## V₄MnRu₅ in P4/mmm
DFT (r2SCAN) results
d ln μ/d ln V of the magnetic moment μ: 1.91
bulk modulus: 231 GPa

## FrFe2Se3 in Cmcm
r2SCAN+rVV10 shifted to the HSE06 gap results
long-wavelength refractive index: 2.51
optical permittivity ε_opt: 6.32
refractive index at 589 nm: 2.99
double refraction at long wavelengths: 0.371
optical birefringence at 589 nm: 0.627
lowest photon energy with direct absorption coefficient α_dir ≥ 1 μm⁻¹: 2.30 eV

## BaSrPt in C2/m
r2SCAN+rVV10 results
ε″ (interband, 3 eV): 5.2
ε″ (interband, 5 eV): 4.8

## La₂MnIr₃Si₄ in P4̄m2, 193Ir Mössbauer parameters
DFT (r2SCAN) results
average Mössbauer isomer shift (IS) referenced to iridium metal: 0.89 mm/s

## calcium antimonide in P3̄m1
r2SCAN+rVV10 results
atomic volume: 33.4 A^3/atom

## Sn₄BiSb₅ in I4/mmm
r2SCAN+rVV10 results
DOS at the Fermi level: 0.43 per eV per atom

## CrAl₅ in R3̄c
DFT (r2SCAN) results
C11: 192 GPa
C12: 45.2 GPa
C13: 27.3 GPa
C33: 161 GPa
C44: 88.7 GPa
C14: 1.5 GPa

## IrPtCu2 in R-3m
DFT (r2SCAN) results
magnetization M: 0.10 μB per atom

## Hg₃In₂S₆ in R3
r2SCAN+rVV10 results
mean Bader charge on mercury atoms: 0.57 e
mean Bader charge on indium atoms: 1.34 e
mean Bader charge on sulfur atoms: -0.73 e

## WMoRuIr in Pmmm
DFT (r2SCAN) results
atomic volume: 14.7 A^3/atom

## BaCaMg₂Ag₄ in R3̄m
DFT (r2SCAN) results
number of electrons in occupied 5p states per Ba atom: 6.0
E_F-referenced center of mass of the occupied Ba 5p partial DOS: -14.21 eV
number of electrons in occupied 4d states per Ag atom: 9.9
E_F-referenced center of mass of the occupied Ag 4d partial DOS: -5.16 eV

## CrGeMoO₆ in P4₂nm
r2SCAN+U results
Pugh's ratio B/G: 1.92
longitudinal sound velocity: 8.56 km s⁻¹
shear wave velocity: 4.75 km s⁻¹
average sound velocity: 5.29 km s⁻¹
θ_D: 727 K
minimum phonon thermal conductivity: 2.1 W/(m·K)